Calculated properties

## cobalt (Co) (P6_3/mmc, #194), (3-1-20) facet, miscut from (10-10), no reconstruction, short first interlayer spacing on the terrace, second-lowest-energy step-edge termination (PBEsol), minimum coordination number 5 at Co
r2SCAN+rVV10 on rescaled PBEsol geometries results
remark: not checked against measurements
WF: 4.31 eV
experiment: Co (phase not stated): work function 5 eV (typical literature value)